Simulation summary

HSE06 run on O on C's site near the interface of SiO2 on the polar faces of 4H-SiC, 0.1 Å into the amorphous SiO2 from interface 2, the C face, (000-1), of 4H-SiC against SiO2, at a site bonded to 4 Si (remark: one site in one model; shallow levels aren't counted) finished: stable charge with the Fermi level at the VBM of 4H-SiC = 2 e, stable charge with the Fermi level at the CBM of 4H-SiC = 0.00 e